Simulation summary

r2SCAN predicts that MgHg₂ZnTe₄ (space group P4̄m2) has a volume of 33.2 A^3/atom. r2SCAN gives La₃BiO₃ (space group C2/m) an a-axis length of 13.94 Å, a lattice parameter b of 4.165 Å, a lattice constant c of 12.41 Å, a ρ_calc of 7.088 g/cm^3, a nearest-neighbor distance averaged over all atoms of 2.507 Å and a ∠(a, c) of the conventional cell of 118.8 deg. PET-OMAD-S (machine-learned potential) gives InAlTe₂ (space group Cc) (remark: without LO-TO splitting) a top zone-centre optical mode of 318 cm⁻¹. PET-MAD-S 1.6 (machine-learned potential) gives In5AlP6 (space group P3m1) an enthalpy of formation of -0.41 eV atom⁻¹. PBEsol predicts that EuSi₂ (space group P6/mmm) (remark: not the ground state) has a net magnetic moment μ of 2.27 μB per atom. HSEsol gives LaY₃Ag₂ (space group P4/mmm) a theoretical electronic band gap of 0.00 eV. r2SCAN predicts that Rb₂AuCuSe₂ (space group C2/m) (-1% uniaxial strain along [001]) has an a-axis length of 15.33 Å, a lattice parameter b of 5.138 Å, a lattice constant c of 5.209 Å, a ρ_calc of 4.772 g/cm^3, a nearest-neighbor distance averaged over all atoms of 2.708 Å and a shortest Rb–X distance (X in the first shell) of 3.471 Å. r2SCAN gives K₃GeSe₃ (space group C2/m) a volume of 31.7 A^3/atom. LDA predicts that Mg₃Ir₂RhAl₃ (space group P6̄2m) has a theoretical electronic band gap of 0.00 eV. PET-OMat-S (machine-learned potential) gives PbHgSeTe (space group P3m1) a volume of 38.9 A^3/atom. r2SCAN predicts that Na₂InAlSeS₃ (space group P1) has a theoretical electronic band gap of 3.05 eV. mBEEF predicts that Rb₂Li₂TeSe (space group Imma) (-1% uniaxial strain along [001]) has a strain-induced change in total energy of 0.273 meV per atom and a uniaxial stress (+ tensile, − compressive) of -0.220 GPa.